Computed values

Crystal  Symmetry  Case  Theory  Defect formation energy [eV]
cubic HfO4Si  F-43m, #216  neutral O monovacancy (V_O), 24-atom supercell, referenced to the pure elements  GGA-PBE  5.9